First-principles data

Formula & Symmetry & Functional & Remark & Result \\
\hline
cubic BiCaPd & F-43m, cubic & AM05 & - & mean density of states in a window of roughly ±0.2 eV centred on EF 0.720 states/eV per atom; mean magnitude of the group velocity on the Fermi surface 4.644 10⁵ m/s \\
hexagonal AlB6Hf2 & P6/mmm, hexagonal & HSE06 & without LO-TO splitting & maximum zone-center phonon frequency (no LO-TO splitting) 905 cm⁻¹ \\
rhombohedral H3IO & R3m, rhombohedral & rVV10 & doubtful: it relaxed to a cell whose proportions differ from the given one's by over 8% & frequency of the lowest Γ-point optical mode (negative values denote imaginary frequencies) 144.4 cm⁻¹ \\
Ta2Pb & Cmcm & SG4 & - & V/N 19.3 Å^3/atom \\
rhombohedral CGaOY & R-3m, rhombohedral & HSE12 & - & calculated smallest direct gap 2.914 eV; directionally averaged hole effective mass (harmonic mean) 0.295 m_e; Voigt–Reuss–Hill shear modulus 107.6 GPa; polycrystalline Young's modulus (Hill) 264.7 GPa; elastic stiffness constant C11 326.9 GPa; elastic stiffness constant C12 78.56 GPa \\
rhombohedral AgF6Ta & R-3m, rhombohedral & GW (G₀W₀@HSE06) & - & calculated smallest direct gap 8.001 eV \\
cubic MoTi & Fd-3m, cubic & PBEsol & - & V/N 15.4 Å^3/atom \\
monoclinic GeNi8Sn & C2/m, monoclinic & PBEsol+DMFT & - & max. long-lived d moment (PM state) 0.164 Bohr magnetons; largest instantaneous d-electron local moment 1.008 Bohr magnetons; mass enhancement m*/m 1.714 \\